{"formula": "pyrite-type TiO2", "sg": "Pa-3", "xc": "vdW-DF", "computed smallest direct gap [eV]": 1.779, "lab value": "TiO2 (anatase, I41/amd): smallest direct gap = 3.5 eV"}
{"formula": "AlGa3Si4O14", "sg": "P1", "xc": "HSE12s", "computed smallest direct gap [eV]": 6.558}